Simulation summary

- wurtzite BeO, Be vacancy defect (v_Be), charge -2, atom: Be with 4 O at 1.55 to 1.69 Å, 2.6 Å from the defect: PBEsol ΔSCF on r2SCAN geometries (remark: such values missed their lab check, which had only other elements) core-level Be 1s binding-energy shift (relative to the perfect crystal) -1.56 eV